Calculated properties

ZnP2O4H4 in Pmma, #51 was studied in r2SCAN+D3(BJ), where its lattice constant a equals 6.388 Å, its unit-cell edge length b equals 5.355 Å and its lattice constant c equals 7.228 Å.
Within PBEsol, Fr3KBr2Cl2 in Cmmm is found to have a K_0 of 14 GPa.
Within PBEsol, the (001) face of Rb2MgCl2Br2 in I4/mmm, #139 (slab thickness = 8.4 Å) is found to have a surface energy σ of 0.1 J m⁻².
A neutral C monovacancy (site 1 of 2) in Hf4C3O in Cmmm, #65 (32-atom supercell, referenced to the pure elements) was studied in PET-OMAD-S (machine-learned potential), where its formation energy E_f equals 3.1 eV.
The (001) surface of TiWO3 in C2/m (13.3 Å film) was studied in PBEsol, where its work function equals 2.9 eV.
Within HISS, the (010) face of La6CO5 in C2/m, #12 (slab thickness = 5.5 Å) is found to have a computed band gap of 0.0 eV.
Co5Ga4Ge in P4/mmm, #123 was studied in MACE-MPA-0 (machine-learned potential) (remark: without LO-TO splitting), where its top zone-centre optical mode equals 236 cm⁻¹.
A neutral K monovacancy in cubic perovskite KNiF3 (40-atom supercell) was studied in vdW-DF2, where its computed largest eigenvalue gap in the neighborhood of the Fermi level equals 1.710 eV and its computed HOMO-LUMO energy gap ΔE_HL equals 0.000 eV. Measurements on undoped KNiF3 (cubic perovskite, Pm-3m) find a band gap of 6.2 eV (approximate value).
Within HSE06, Ca8SnPbO10 in P4, #75 is found to have a computed band gap of 3.1 eV.
In incorporated on the Zn sublattice in Sr-hardystonite (Sr2ZnSi2O7) (sublattice concentration 1/4) was studied in HSE06, where its computed largest eigenvalue gap in the neighborhood of the Fermi level equals 3.938 eV, its computed HOMO-LUMO energy gap ΔE_HL equals 0.925 eV, its total magnetization of the cell equals 1 μB and its maximum local spin moment equals 0.181 μB.
Within rVV10, As3PTe6 in Cm, #8 is found to have a volume per atom of 29 A^3/atom.
The (100) surface of Sr2Ti2Bi2OF2 in I4/mmm (6.1 Å film) was studied in r2SCAN+SOC, where its work function equals 2.8 eV.